We ran GGA-PBEsol on CoPt2Ni3 (space group Cm) and found that its density of states within about 0.2 eV of the Fermi level is 1.283 states/eV per atom, its spin polarisation near the Fermi level is -67.09 % and its largest spin moment on one atom is 1.865 μB.
We ran HSE06@PBE on a two-dimensional crystal of SnSb<sub>2</sub>S<sub>2</sub>Te<sub>2</sub> (biaxially strained in plane by +2%) and found that its computed smallest direct gap is 0.646 eV.